DFT results

| compound | system | method | remark | result |
|---|---|---|---|---|
| bare cubic TaN(100), distorted | Cl atom (bonded to Ta of the surface) of reacted GaCl3 (split into Cl2Ga (on Ta) and Cl (on Ta)), coverage 0.65 per nm² | r2SCAN+rVV10 | the thin slab distorts; the surface is metastable, as it has a lower form; other products may be lower | adsorbate–substrate bond distance d(Cl–Ta) 2.39 Å; height z (z = 0 at the top heavy atom of the adsorbate-free surface) 1.9 Å |
| La atom inserted into amorphous La2Si2O7 | mean of per-cell minimum-energy sites | HSE06 on r2SCAN geometries | not checked against measurements; a learned potential made the glass | (3+/+) CTL above the VBM 4.38 eV |
| InP (indium phosphide) | nearest-neighbor P_{In}–Se_{P} pair, charge +1, C3v symmetry, local vibrational mode: the 3rd highest of 5, mostly of atoms other than the defect's P, 2-fold degenerate, in a phonon gap | DFT (r2SCAN) | - | mode kinetic energy fraction on the largest contributor of the 3 P neighbors 2.27 Å from the defect's P 0.20; 2nd largest fractional contribution to the kinetic energy of the mode among the 3 phosphorus atoms 2.27 Å from the defect's phosphorus atom 0.18; proportion of the mode's vibrational kinetic energy localized on one P neighbor 2.27 Å from the P of the defect (3rd highest of 3 such neighbors) 0.18; largest single-atom fractional contribution to the kinetic energy of the mode among 4 nearby phosphorus atoms 0.06; modal KE fraction (nearby P, 2nd highest value of 4) 0.04; mode kinetic energy fraction on the 3rd-largest contributor of 4 nearby P atoms 0.04 |
| In2O3 with an amorphous structure | O atom (of a hydroxyl; neighbours In at 2.16 Å (which has 6 O), In at 2.19 Å (5 O), In at 2.63 Å (6 O); H at 0.978 Å; 0.98 Å from the defect) at two interstitial H from a split H2 (charge 0; as one H on metal and a hydroxyl; the metals nearest to either H are In at 1.9 Å, In at 2.1 Å, In at 2.6 Å, In at 2.6 Å and In at 3.1 Å) | DFT (r2SCAN) | such values missed their lab check; a learned potential made the glass; includes a lasting rearrangement of the glass; the sign means little, as η is near 1 | ¹⁷O NMR quadrupolar coupling parameter C_Q -5.24 MHz; asymmetry ηQ of the quadrupole coupling tensor 0.94 |